intermetallic La2Ag3Ga (space group No. 8)
functional: DFT-PBEsol
lowest zone-center optical phonon frequency (negative if imaginary): 57.20 cm^-1
λ: 0.522
electronic mean free path ℓ at 300 K: 4.033 nm

lanthanum lutetium oxide (LaLuO3) (space group No. 187)
functional: DFT-HSE06
V/N: 20.0 A^3/atom

La3ZnN3 (space group P4/mmm)
functional: DFT-PBEsol
lowest zone-center optical phonon frequency (negative if imaginary): 94.06 cm^-1

ZnNbCu4 (space group F-43m)
functional: DFT-HSE06
enthalpy of formation: 0.16 eV per atom